## PbSbS₂Br (#12), +2% [100] uniaxial strain, lateral dimensions fixed
DFT-PBEsol results
hole conductivity effective mass (directional harmonic mean): 0.929 m_e
E_strain: 1.759 meV/atom
σ (uniaxial, tension positive): 1.001 GPa